Computed values

According to DFT (PBEsol), Ta4PdPt5 in Amm2 has a formation energy of -0.60 eV atom⁻¹.
According to DFT (r2SCAN), Na2Ga2O2SSe in Pm has a unit-cell parameter a of 5.647 Å, a b lattice parameter of 3.734 Å, a c of 7.251 Å, a ρ of 3.567 g/cm³, a mean nearest-neighbour distance of 2.097 Å and a lattice angle β of the conventional cell of 90.11 degrees.
At the DFT (PBEsol) level, CoBi2O6 in P-31m (+2.4% [0001] uniaxial strain) shows a computed band gap of 0.00 eV.
At the hybrid DFT (HSE06) level, AgHg2GaTe4 in I-42m ((001) plane strained biaxially by +1.2%) shows a V/N of 33.4 Å^3/atom.
According to DFT (PBEsol), L12 Pt3Ag (-0.8% [001] uniaxial strain) (remark: without LO-TO splitting) has a highest phonon wavenumber at q = 0 (without LO–TO splitting) of 207 cm-1.
At the DFT (r2SCAN) level, Ag2ZnPbSe4 in I-4 (remark: without LO-TO splitting) shows a highest phonon wavenumber at q = 0 (without LO–TO splitting) of 199 cm-1.
At the DFT (PBEsol) level, In3IrAu2 in P4/mmm shows a V/N of 18.5 Å^3/atom.
At the hybrid DFT (HSE06) level, LaYBi in Fmmm shows a computed band gap of 0.00 eV.
At the hybrid DFT (HSE06) level, CaMg2Cu2 in I4/mmm shows a C33 of 69.68 GPa, a C44 of 21.08 GPa, a Poisson's ratio (Voigt–Reuss–Hill average) of 0.347, a longitudinal wave speed c_L in a polycrystal of 4.397 km s⁻¹, a polycrystalline transverse sound velocity of 2.127 km s⁻¹ and a Debye characteristic temperature from elastic data of 257.1 K.
At the PET-OMAD-S (machine-learned potential) level, Sc6SnSi2Te3 in C2/m shows a formation energy of -0.96 eV atom⁻¹.
At the PET-OMAD-S (machine-learned potential) level, YScAlN3 in P3m1 (-0.8% uniaxial strain along [1-100]) shows a lattice thermal conductivity (κ_xx + κ_yy + κ_zz)/3 at 300 K of 8.525 W/mK, a κ_lat ⊥ c at 300 K of 9.143 W/mK, a lattice thermal conductivity κ_L along c at 300 K of 7.291 W/mK and an average lattice thermal conductivity of the isotopically pure crystal at 300 K of 8.527 W/mK.
According to PET-MAD-S 1.6 (machine-learned potential), CaZn3SSe3 in P3m1 has a formation energy of -1.10 eV atom⁻¹.
At the DFT (PBEsol) level, BaSrPdPtH8 in Cm shows a longitudinal wave speed c_L in a polycrystal of 3.241 km s⁻¹, a polycrystalline transverse sound velocity of 1.698 km s⁻¹ and a Debye characteristic temperature from elastic data of 242.4 K.
At the DFT (r2SCAN) level, VW2MoSi8 in Cmmm shows an electron-phonon resistivity at 300 K of 25.0 μΩ·cm.
According to hybrid DFT (HSE06), CsCuAlF6 in C2 has a total magnetic moment per atom of 0.11 μ_B/atom.
At the SevenNet-l3i5 (machine-learned potential) level, Ni4Ga3Ge in P4/mmm (remark: doubtful: it relaxed to a cell whose proportions differ from the given one's by over 8%) shows a formation energy of -0.30 eV atom⁻¹.
Experimentally, unstrained V (bcc, Im-3m) has a = 3.039 Å (298 K). Experimentally, unstrained V (cubic, Im-3m) has a density of 6.11 g/cm³ (298 K). According to DFT (r2SCAN), bcc V (-1.5% [111] uniaxial strain) has a unit-cell parameter a of 2.981 Å, a ρ of 6.386 g/cm³, a mean nearest-neighbour distance of 2.543 Å, a minimum first-shell coordination distance d_min of V of 2.543 Å, a longest V–neighbour distance in the first coordination sphere of 2.595 Å and a mean ε_trans of 0.738 %.
According to DFT (r2SCAN), BeMg4SSe4 in R3m has an orientationally averaged effective hole mass (harmonic average) of 0.688 m₀.
At the DFT (r2SCAN) level, Y6Co4NiPd in I4/mmm (+2.4% [100] uniaxial strain) (remark: without LO-TO splitting) shows a highest phonon wavenumber at q = 0 (without LO–TO splitting) of 191 cm-1.
At the DFT (r2SCAN) level, PbGe4C in P3m1 (same cell size and shape as SnGe4C) (remark: without LO-TO splitting) shows a highest phonon wavenumber at q = 0 (without LO–TO splitting) of 615 cm-1.
According to r2SCAN+rVV10, anhydrous copper nitroprusside (FeCuC5N6O) has a total magnetic moment per atom of 0.07 μ_B/atom.
According to rSCAN, LaPdZnGe2 in I-4m2 (remark: doubtful: it includes the strain energy of another functional's geometry) has a formation energy of -0.77 eV atom⁻¹.
At the rVV10 level, AlCo2Ni in P4/mmm shows a computed band gap of 0.00 eV.
According to r2SCAN+D3(BJ), Al3GaSe2S2 in Pm has an average electron effective mass of 0.45 m₀.
According to TM, PtAg5 in P-6m2 has a formation energy of -0.01 eV atom⁻¹.
At the r2SCAN+rVV10 level, NbCu2 in P6/mmm (same cell size and shape as NbAu2) shows a DOS near E_F (about ±0.2 eV) of 0.374 states/eV per atom and an average Fermi velocity of 4.181 10⁵ m/s.
At the DFT (r2SCAN) level, Cu3In2Ge in P6/mmm (remark: without LO-TO splitting) shows a highest phonon wavenumber at q = 0 (without LO–TO splitting) of 232 cm-1.
According to DFT (PBEsol), BaScSiF in P4/nmm has a minimum optical phonon frequency ω_min at the Γ point (imaginary modes negative) of 64.56 cm-1.
At the PET-OMAD-S (machine-learned potential) level, Y2RhAgAl4 in Amm2 shows a K_0 of 88 GPa.
At the DFT (PBEsol) level, Pb7SnTe8 in Fm-3m shows a V/N of 33.2 Å^3/atom.
According to DD-r2SCANH, Li2AgInCl6 in R3 has a computed band gap of 5.20 eV.
According to DFT (r2SCAN), HgCu2SiS2Se2 in Fmm2 has a formation energy of -0.42 eV atom⁻¹.